With PBEsol, we obtain for NbMo (Pm-3m) (1 + 1 superlattice) a cell volume per atom of 16.3 Å³ per atom.